Calculated properties

Compound; Case; Theory; Remark; Result
freestanding (010)-oriented ZrO2 thin film 4 cation layers thick, cut from the ferroelectric orthorhombic Pca2_1 phase; unpassivated film, lattice optimized in the film plane, pre-relaxation areas, c is the polar axis; r2SCAN on r2SCAN+rVV10 geometries; not checked against measurements; "surface energy (mean of both faces) 1.81 J/m2; ΔE_tot w.r.t. the bulk P21/c phase 806.8 meV per cation; parent bulk phase energy with the monoclinic (P21/c) bulk set to zero 50.0 meV per cation; absolute vacuum-level difference between the two surfaces 0.00 eV"
freestanding (111)-oriented HfO2 thin film 5 cation layers thick, cut from the ferroelectric orthorhombic Pca2_1 phase; Ps along c, 1 × (F⁻ on the + face, H⁺ on the − face) adsorbed per cell of area 45 Å²; r2SCAN on r2SCAN+rVV10 geometries; not checked against measurements; "surface energy (mean of both faces, relative to the crystal and free HF at 0 K) 0.97 J/m2; total energy referenced to the bulk monoclinic (P21/c) crystal and isolated HF molecules at T = 0 K 333.0 meV per cation; parent bulk phase energy with the monoclinic (P21/c) bulk set to zero 61.7 meV per cation; ΔE per surface charge pair added by HF uptake, vs. the bare slab (negative if favorable) -2.994 eV"
unsupported 6-cation-layer Hf0.5Zr0.5O2 (001) slab cleaved from the tetragonal P42/nmc phase; indexing basis (a, b, c) = (3.6, 3.6, 5.2) Å, interleaved Hf and Zr planes, ε∥ = -1.5% (biaxial), both faces bare; LDA on r2SCAN+rVV10 geometries; not checked against measurements; "surface energy (mean of both faces, relative to the equally strained crystal) 1.69 J/m2; energy difference ΔE relative to the undeformed monoclinic (P21/c) bulk crystal 519.6 meV per cation; energy of the equally strained parent crystal relative to the unstrained bulk monoclinic (P21/c) phase 81.4 meV per cation; absolute vacuum-level difference between the two surfaces 0.00 eV"